Simulation summary

Crystal & Space group & System & Theory & Lowest zone-centre optic mode frequency (negative when imaginary) [cm⁻¹] \\
\hline
Ga5AlN2P4 & P3m1 & -1.6% biaxial strain in the (11-20) plane & r2SCAN & 52.34 \\